{"compound": "ordered Ba0.5Sr0.5ZnSn(0001) slab", "space_group": "P-3m1, trigonal", "system": "a half layer of Sr termination above ZnSn", "method": "DFT (r2SCAN)", "outward displacement of the outermost Sr atoms relative to the slab centre [Å]": -0.45}
{"compound": "magnesium orthogermanate", "space_group": "Imma, orthorhombic", "system": "nitrogen at the oxygen position, Wyckoff position 8i (0.22, 0.25, 0.0)", "method": "r²SCAN with HSE06 band edges", "remark": "further charges may be stable", "zero-phonon line for hole capture in charge state -1 [eV]": 2.66, "lattice relaxation energy for hole capture by the -1 charge state [eV]": 1.15, "average phonon energy ⟨ħω⟩ for hole trapping at a defect of charge -1 [meV]": 63, "HR factor S, lower limit (h⁺ capture, charge state -1)": 18.1, "ΔEb (classical, nonradiative hole capture, q = -1) [eV]": 0.50, "vertical emission energy for radiative hole capture by the -1 state [eV]": 1.51}